Simulation summary

According to r²SCAN, trigonal TiZr2C3 [P-3m1] (remark: metallic, and in good metals electrons carry most of the heat) has a B/G ratio of 1.38, a longitudinal acoustic velocity of 8.75 km s⁻¹, a transverse sound velocity of 5.32 km s⁻¹, an average speed of sound of 5.88 km s⁻¹, a Debye temperature of 762 K and a minimum phonon thermal conductivity of 2.0 W/m·K.